Calculated properties

α-cristobalite SiO2(101) with 4.9 single silanols per nm², C atom (in C13H17Hf; bonded to 3 C and Hf; one of 2 alike) of the adsorbed product of the step O-H* + Hf(MeCp)2Me(OMe) → O-Hf(MeCp)2Me* + MeOH, coverage 0.61 per nm²
functional: PBEsol ΔSCF on r2SCAN+rVV10 geometries
remark: its lab check passed, but had no case like this; the product may have lower forms
core-level C 1s binding energy (from the vacuum level of the adsorbate-free surface, calibrated to one measured line): 290.32 eV

bare, unpassivated (110) NiAl, C atom (bonded to 2 H and 2 C) of intact adsorbed EtCOOH, coverage 1.08 × 10¹⁴ cm⁻²
functional: PBEsol ΔSCF on r2SCAN+rVV10 geometries
remark: its lab check passed, but had no case like this; the hole is probably overscreened in this small cell; a charge-transfer final state, so the main line may lie higher
core-level C 1s binding energy (from the Fermi level, calibrated to one measured line): 286.33 eV

amorphous Al2O3 with 7.2 OH groups/nm², C atom (bonded to 3 H and Si; one of 3 alike) of intact adsorbed SiMe3(NMe2), coverage 0.90 × 10¹⁴ cm⁻²
functional: HSE06 ΔSCF on r2SCAN+rVV10 geometries
remark: its lab check passed, but had no case like this; one small patch, and a learned potential made the glass; the surface is metastable, as it has a lower form
core-level C 1s binding energy (from the vacuum level of the adsorbate-free surface, calibrated to one measured line): 289.75 eV

hydroxylated monoclinic HfO2(-111), with 2.3 terminal OH and 2.3 bridging OH per nm², C atom (in C5H13O2Si; bonded to 3 H and C) of the adsorbed product of the step O-H* + Si(nPr)(OMe)3 → O-Si(nPr)(OMe)2* + MeOH, coverage 0.76 per nm²
functional: HSE06 ΔSCF on r2SCAN+rVV10 geometries
remark: its lab check passed, but had no case like this; the product may have lower forms
core-level C 1s binding energy (from the vacuum level of the adsorbate-free surface, calibrated to one measured line): 289.95 eV

bare, unpassivated (110) RuAl, C atom (in CH3In; bonded to 3 H and In) of reacted InMe3 (split into CH3In (on Al and Ru) and 2 × CH3 (on Al and Ru)), coverage 1.00 × 10¹⁴ cm⁻²
functional: PBEsol ΔSCF on r2SCAN+rVV10 geometries
remark: its lab check passed, but had no case like this; other products may be lower; a charge-transfer final state, so the main line may lie higher
core-level C 1s binding energy (from the Fermi level, calibrated to one measured line): 283.84 eV

bare Mo(110), C atom (in C6H18N3Ti; bonded to 3 H and N; C-N 1.46 Å; one of 5 alike) of the adsorbed product of the step Ti(NMe2)4 → Ti(NMe2)3* + NMe2*, coverage 0.89 per nm²
functional: PBEsol ΔSCF on r2SCAN+rVV10 geometries
remark: its lab check passed, but had no case like this; the product may have lower forms
core-level C 1s binding energy (from the Fermi level, calibrated to one measured line): 285.55 eV

monoclinic ZrO2(-111) hydroxylated to 4.5 bridged OH groups/nm², C atom (in C4H12NSi; bonded to 3 H and C; one of 2 alike) of the adsorbed product of the step O-H* + SiH2(NEt2)2 → O-SiH2(NEt2)* + HNEt2, coverage 0.75 × 10¹⁴ cm⁻²
functional: HSE06 ΔSCF on r2SCAN+rVV10 geometries
remark: its lab check passed, but had no case like this; the product may have lower forms
core-level C 1s binding energy (from the vacuum level of the adsorbate-free surface, calibrated to one measured line): 289.64 eV

bare Ru(0001), C atom (in CH3; bonded to 3 H, and to 3 Ru of the surface; one of 2 alike) of reacted AlMe3 (split into CH3Al (on Ru) and 2 × CH3 (on Ru)), coverage 0.99 per nm²
functional: RPBE ΔSCF on r2SCAN+rVV10 geometries
remark: its lab check passed, but had no case like this; other products may be lower
core-level C 1s binding energy (from the Fermi level, calibrated to one measured line): 284.25 eV

silicon (100) surface in the 2×1 reconstruction with one hydrogen atom bonded to each dimer atom, C atom (in C9H24HfN3; bonded to 3 H and C; one of 3 alike) of the adsorbed product of the step Si-H* + Hf(NEtMe)4 → Si-Hf(NEtMe)3* + HNEtMe, coverage 0.85 × 10¹⁴ cm⁻²
functional: HSE06 ΔSCF on r2SCAN+rVV10 geometries
remark: its lab check passed, but had no case like this; the product may have lower forms
core-level C 1s binding energy (from the vacuum level of the adsorbate-free surface, calibrated to one measured line): 290.09 eV

pristine iridium (111) substrate, C atom (in C10H8Ru; bonded to 2 C and Ru, and to Ir of the surface; one of 2 alike) of reacted RuCp2 (split into C10H8Ru (on Ir) and 2 × H (on Ir)), coverage 0.98 × 10¹⁴ cm⁻²
functional: PBEsol ΔSCF on r2SCAN+rVV10 geometries
remark: its lab check passed, but had no case like this; other products may be lower
core-level C 1s binding energy (from the Fermi level, calibrated to one measured line): 284.49 eV

bare, unpassivated (100) TiN, C atom (bonded to 2 H and 2 C; one of 2 alike) of intact adsorbed BuNH2, coverage 0.86 × 10¹⁴ cm⁻²
functional: RPBE ΔSCF on r2SCAN+rVV10 geometries
remark: its lab check passed, but had no case like this; the hole is probably overscreened in this small cell
core-level C 1s binding energy (from the Fermi level, calibrated to one measured line): 286.42 eV

β-Si3N4 (0001) surface without adsorbates, C atom (in CH3; bonded to 3 H, and to Si of the surface; one of 3 alike) of reacted InMe3 (split into In (on N) and 3 × CH3 (on Si)), coverage 0.67 × 10¹⁴ cm⁻²
functional: PBEsol ΔSCF on r2SCAN+rVV10 geometries
remark: its lab check passed, but had no case like this; the surface is metastable, as it has a lower form; other products may be lower
core-level C 1s binding energy (from the vacuum level of the adsorbate-free surface, calibrated to one measured line): 289.56 eV